Computed values

| crystal | system | functional | breaking Cu-O bond distance at the TS [Å] | magnitude of the imaginary vibrational wavenumber at the saddle point, slab kept rigid [cm⁻¹] | net charge on the adsorbate at the saddle point (Bader partitioning) [e] | zero-point energy correction to the forward activation energy [eV] |
|---|---|---|---|---|---|---|
| reaction Cu(hfac)(vtms)* → Cu(vtms)* + hfac* on Al/Cu-terminated θ-CuAl2(101) | hfac: hexafluoroacetylacetonate, vtms: vinyltrimethylsilane, SiC5H12 | rev-vdW-DF2 | 2.63 | 37 | -1.62 | 0.00 |